Computed values

r²SCAN predicts that Te (#221) (remark: doubtful) has an energy relative to the C2/m phase of 7.41 meV/atom.

AM05 predicts that InLuO3 (#62) (remark: doubtful: it includes the strain energy of another functional's geometry) has an energy relative to the C2/m phase of 0.15 meV/atom.

MACE-MPA-0 (machine-learned potential) gives B20 CoGe an energy relative to the C2/m phase of 14.65 meV/atom.

PBE+D3(BJ) gives CuAl (#221) (remark: doubtful: it includes the strain energy of another functional's geometry) an energy relative to the C2/m phase of 47.01 meV/atom.

CHGNet 0.3.0 (machine-learned potential) gives Se (#221) (remark: doubtful: it includes the strain energy of another functional's geometry) an energy relative to the C2/m phase of 4.83 meV/atom.

PET-MAD-S 1.6 (machine-learned potential) predicts that MgZnO2 (P3m1) has an energy relative to the C2/m phase of 6.04 meV/atom.

GGA-PBEsol predicts that ZrHfO4 (#88) (remark: doubtful: it includes the strain energy of another functional's geometry) has an energy relative to the C2/m phase of -21.76 meV/atom.

MS2 predicts that Ta2O5 (#139) (remark: doubtful: it includes the strain energy of another functional's geometry) has an energy relative to the C2/m phase of 132.5 meV/atom.

GGA-PBE predicts that rutile TiO2 (#136) (remark: doubtful: it includes the strain energy of another functional's geometry) has an energy relative to the C2/m phase of 36.00 meV/atom.

LDA predicts that TaAlO4 (#65) (remark: doubtful: it includes the strain energy of another functional's geometry) has an energy relative to the C2/m phase of 21.14 meV/atom.

SevenNet-l3i5+D3(BJ) (machine-learned potential) predicts that ZnMg3O4 (#221) has an energy relative to the C2/m phase of 0.87 meV/atom.

PBE+D3 predicts that ilmenite SnCdO3 (remark: doubtful: it includes the strain energy of another functional's geometry) has an energy relative to the C2/m phase of -91.64 meV/atom.

GGA-PBE predicts that Ge2Si (I4/mmm) (remark: doubtful: it includes the strain energy of another functional's geometry) has an energy relative to the C2/m phase of 413.5 meV/atom.

PET-OMat-S (machine-learned potential) predicts that CaCl2-type VO2 (#58) (remark: doubtful: it relaxed to a cell whose proportions differ from the given one's by over 8%) has an energy relative to the C2/m phase of -22.33 meV/atom.

rev-vdW-DF2 gives CuCo (#166) (remark: doubtful: it includes the strain energy of another functional's geometry) an energy relative to the C2/m phase of 3.90 meV/atom.

GGA-PBE predicts that InTe (#187) (remark: doubtful: it includes the strain energy of another functional's geometry) has an energy relative to the C2/m phase of -48.90 meV/atom.

WC predicts that sapphire (Al2O3) (remark: doubtful: it includes the strain energy of another functional's geometry) has an energy relative to the C2/m phase of -34.29 meV/atom.

GGA-PBE gives ilmenite-type MgSiO3 (remark: doubtful: it includes the strain energy of another functional's geometry) an energy relative to the C2/m phase of -129.2 meV/atom.